Simulation summary

Osmium at the aluminum position in corundum (Al$_2$O$_3$) (charge +2, spin 3/2, about C3 symmetry, nucleus: O with 4 Al at 1.79 to 1.98 Å, 3.81 Å from the atom with the most spin, mean of 3 alike) was studied in HSE06 hybrid DFT, where its smallest-magnitude principal value of the ¹⁷O hyperfine tensor equals -0.65 MHz, its principal component of A(¹⁷O) with the second-largest magnitude equals -0.70 MHz, its largest-magnitude principal value of the ¹⁷O hyperfine tensor equals -2.03 MHz and its core correction A$_{1c}$ to the ¹⁷O Fermi-contact hyperfine coupling equals 0.23 MHz.